Simulation summary

| compound | theory | remark | result |
|---|---|---|---|
| hafnium (0001)/lithium niobate (11−20) interface | r²SCAN+rVV10 with HSE06 band edges | the interface didn't stay intact | n-SBH 0.78 eV |
| bismuth (0001)/Mg-terminated potassium magnesium fluoride (001) interface | r²SCAN+rVV10 with HSE06 band edges | - | n-SBH 4.91 eV |
| silicon (111)–Nb6C5 interface | r²SCAN with HSE06 band edges | this method failed its lab check | n-SBH 0.44 eV; p-SBH 0.68 eV |
| monolayer molybdenum disulfide on a titanium ditelluride electrode | r²SCAN+rVV10 with HSE06 band edges | this method failed a lab check: a barrier's change between two contacts, against spectra | n-SBH 0.812 eV; p-SBH 1.266 eV |
| germanium covered by amorphous Zr0.9P0.1O2.05 | r²SCAN with hybrid band edges | a learned potential made the glass; this method failed its lab check | conduction band offset (Zr0.9P0.1O2.05 relative to Ge) 2.215 eV; valence band offset (Ge relative to Zr0.9P0.1O2.05) 2.963 eV |
| 4H-SiC covered by amorphous Al0.8Ca0.2O0.85N0.37 | r²SCAN with hybrid band edges | a learned potential made the glass; this method failed a lab check: barrier for electrons | conduction band offset (Al0.8Ca0.2O0.85N0.37 relative to 4H-SiC) 0.616 eV |
| AlGaN2 (000-1)–TaNi2 interface | r²SCAN with HSE06 band edges | this method failed its lab check | n-SBH 1.46 eV; p-SBH 2.72 eV |
| Ni3Sn4 (001) contact to barium hydride iodide (001) | r²SCAN+rVV10 with HSE06 band edges | this method failed a lab check: a barrier's change between two metals on one substrate | n-SBH 1.33 eV; p-SBH 2.16 eV |
| CdZnTe2 (110)–aluminum interface | r²SCAN with HSE06 band edges | this method failed a lab check: a barrier's change between two contacts on one III–V crystal; this method failed a lab check: a barrier's change between two nitrides or other such compounds on Si or Ge | n-SBH 0.64 eV; p-SBH 0.84 eV |
| c-BN (110)–nitinol interface | r²SCAN with HSE06 band edges | this method failed its lab check | n-SBH 3.18 eV; p-SBH 2.60 eV |
| 3C-SiC (001)–PtSn interface | r²SCAN with HSE06 band edges | this method failed its lab check | n-SBH 0.63 eV; p-SBH 1.59 eV |
| N-terminated diamond (001)–nickel monoaluminide interface | r²SCAN with HSE06 band edges | this method failed its lab check | n-SBH 3.31 eV; p-SBH 1.99 eV |
| MgGa2 on GaP(001) | r²SCAN with HSE06 band edges | this method failed its lab check | n-SBH 1.12 eV; p-SBH 1.11 eV |
| P63/mmc Ti2AlN(0001) on Fd-3m CoAl2O4(111) | r²SCAN+rVV10 with HSE06 band edges | this method failed a lab check: a barrier's change between two metals on one substrate | n-SBH 2.32 eV; p-SBH 2.77 eV |
| V2GaC (0001) contact to tellurium (10-10) | r²SCAN+rVV10 with HSE06 band edges | this method failed a lab check: a barrier's change between two metals on one substrate | n-SBH 0.24 eV; p-SBH 0.17 eV |
| monolayer tungsten diselenide covered by amorphous GaTbO3 | r²SCAN with hybrid band edges | a learned potential made the glass; this method failed its lab check; 4f levels left out | conduction band offset (GaTbO3 relative to WSe2) 1.194 eV; valence band offset (WSe2 relative to GaTbO3) 2.238 eV |
| gallium phosphide (110)–PtGa2 interface | r²SCAN with HSE06 band edges | this method failed a lab check: a barrier's change between two contacts on one III–V crystal; this method failed a lab check: a barrier's change between two nitrides or other such compounds on Si or Ge | n-SBH 1.39 eV; p-SBH 0.84 eV |
| La10Si8O3 (10-10) contact to Sr3P2O8 (0001) | r²SCAN+rVV10 with HSE06 band edges | this method failed a lab check: a barrier's change between two metals on one substrate | n-SBH 2.63 eV; p-SBH 4.91 eV |
| ScZn on c-BN(110) | r²SCAN with HSE06 band edges | this method failed its lab check | n-SBH 3.26 eV; p-SBH 2.53 eV |
| IrTe2 on GaN(0001) | r²SCAN with HSE06 band edges | this method failed its lab check | n-SBH 0.90 eV; p-SBH 2.25 eV |
| Ti2Pd on GaAs(001) | r²SCAN with HSE06 band edges | this method failed its lab check | n-SBH 0.47 eV; p-SBH 0.76 eV |
| P-3m1 Sb2Te(0001) on Fdd2 Sr3P4(010) | r²SCAN+rVV10 with HSE06 band edges | this method failed a lab check: a barrier's change between two metals on one substrate | n-SBH 0.82 eV; p-SBH 0.68 eV |
| titanium nitride (100) contact to barium orthotitanate (001) | r²SCAN+rVV10 with HSE06 band edges | this method failed a lab check: a barrier's change between two metals on one substrate | n-SBH 1.83 eV; p-SBH 3.93 eV |
| hexagonal cobalt (0001) contact to lithium cobalt oxide (0001) | r²SCAN+rVV10 with HSE06 band edges | this method failed a lab check: a barrier's change between two metals on one substrate | n-SBH 2.49 eV; p-SBH 1.76 eV |
| SrPd2 (111) contact to hafnium diselenide (0001) | r²SCAN+rVV10 with HSE06 band edges | this method failed a lab check: a barrier's change between two metals on one substrate | n-SBH 0.17 eV; p-SBH 0.83 eV |
| MgB2 on Ga2AsP(001) | r²SCAN with HSE06 band edges | this method failed its lab check | n-SBH 0.82 eV; p-SBH 0.98 eV |
| germanium (111)–HfMo2 interface | r²SCAN with HSE06 band edges | this method failed its lab check | n-SBH 0.43 eV; p-SBH 0.22 eV |
| gallium nitride (0001)–zinc interface | r²SCAN with HSE06 band edges | this method failed its lab check | n-SBH 0.95 eV; p-SBH 2.21 eV |
| nickel germanide (101) contact to cubic lanthanum aluminate (110) | r²SCAN+rVV10 with HSE06 band edges | this method failed a lab check: a barrier's change between two metals on one substrate | n-SBH 1.60 eV; p-SBH 3.26 eV |
| Au2Ga on InGaAs2(001) | r²SCAN with HSE06 band edges | this method failed its lab check | n-SBH 0.10 eV; p-SBH 0.42 eV |
| c-BN (110)–BePd interface | r²SCAN with HSE06 band edges | this method failed its lab check | n-SBH 2.47 eV; p-SBH 3.31 eV |
| InGaP2 covered by amorphous Hf2La2O7 | r²SCAN with hybrid band edges | a learned potential made the glass; this method failed its lab check | conduction band offset (Hf2La2O7 relative to InGaP2) 1.782 eV; valence band offset (InGaP2 relative to Hf2La2O7) 2.241 eV |